{"compound": "ordered HgS0.375Se0.375Te0.25", "space_group": "P3m1", "method": "DFT (PBE)", "V/N [Å³ per atom]": 30.8}
{"compound": "SnCuAg2", "space_group": "P3m1", "system": "5 GPa", "method": "DFT (LDA)", "V/N [Å³ per atom]": 16.4}